Calculated properties

[r²SCAN] Ti2Ru3RhAl2 in P4/mmm, -2% biaxial strain in the (001) plane (remark: doubtful): E(ε) − E(0) = 17.56 meV per atom
[r2SCAN+rVV10] Al3B4N7 in Cm, pressure: 2 GPa: CBM effective mass = 0.56 m₀
[PBE+U] Ba4Mn3F14 in P-62m: net spin moment = 0.24 μB/atom
[MACE-MPA-0 (machine-learned potential)] Fe3PdPt3Ni5 in Pmmm (remark: without LO-TO splitting): ω_max(Γ) = 245 cm-1